r²SCAN and r²SCAN+rVV10 predicts that 2H-WTe₂ has a highest longitudinal-optic (LO) polar mode frequency of 246 cm^-1.
r²SCAN and r²SCAN+rVV10 gives paraelectric SbSI (Pnma) a highest longitudinal-optic (LO) polar mode frequency of 330 cm^-1.
r²SCAN and r²SCAN+rVV10 gives ScSr₃P₃ (Pnma) a highest longitudinal-optic (LO) polar mode frequency of 365 cm^-1.
r²SCAN+U and HSE06 gives VNaSi₂O₆ pyroxene a highest longitudinal-optic (LO) polar mode frequency of 1165 cm^-1.
r²SCAN and HSE06 gives FeK₂P₂S₆ (P2₁/c) a highest longitudinal-optic (LO) polar mode frequency of 641 cm^-1.
r²SCAN and r²SCAN+rVV10 gives ordered MgTe₀.₅Se₀.₅ (P3m1) a highest longitudinal-optic (LO) polar mode frequency of 327 cm^-1.
r²SCAN and PBEsol+U gives Ba2Ag2CoO2Se2 (I4/mmm) a highest longitudinal-optic (LO) polar mode frequency of 394 cm^-1.
r²SCAN and r²SCAN+rVV10 predicts that CrCu₂S₄ (I4̄2m) has a highest longitudinal-optic (LO) polar mode frequency of 487 cm^-1.
r²SCAN and HSE06 gives InPdF₆ (P1̄) a highest longitudinal-optic (LO) polar mode frequency of 628 cm^-1.
r2SCAN meta-GGA gives AgSCN (C2/c) a highest longitudinal-optic (LO) polar mode frequency of 2196 cm^-1.
r2SCAN meta-GGA predicts that PdGeS (Pca21) has a highest longitudinal-optic (LO) polar mode frequency of 354 cm^-1.
r2SCAN meta-GGA gives W₃Lu₂Ba₆O₁₈ (R3̄m) a highest longitudinal-optic (LO) polar mode frequency of 852 cm^-1.